First-principles data

- hydroxylated ZnO (wurtzite) (0001), 5.6 bridging OH/nm^2, reaction O-SnCl3* + H2O → O-SnCl2(OH)* + HCl (co-reactant's ligand exchange; following O-H* + SnCl4 → O-SnCl3* + HCl; the grafted Sn is bonded to one O and one OH of the surface), surface cell area 1.08 nm²: rev-vdW-DF2//r2SCAN+rVV10 (remark: not checked against measurements; the polar slab has an unscreened field) pre-reaction adsorption energy, negative when bound -1.30 eV, reaction energy with both reactants and products at infinite separation 0.59 eV, energy of reaction from isolated reactants to isolated products, at the best site identified 0.14 eV, energy of reaction from isolated reactants to adsorbed products, before any product desorbs 0.11 eV, energy required to desorb the gaseous product 0.47 eV
- otherwise H-passivated Si(001)-2×1 surface, reaction GeH3CH3(g) → GeH2CH3* + H* (dissociative adsorption) at neighbouring atoms of two dimers in one row (bare Si and bare Si), surface cell area 2.36 nm²: r2SCAN+rVV10 (remark: not checked against measurements) pre-reaction adsorption energy, negative when bound -0.35 eV, overall reaction energy, from the separated reactants to the product -2.63 eV